CaMgSnPBr3 in Pmmm was studied in r²SCAN (remark: doubtful: the cell and its end members may not have kept one structure), where its mixing enthalpy with respect to P4/mmm Mg2SnPBr3 and P4/mmm Ca2SnPBr3 equals 14.64 meV/atom.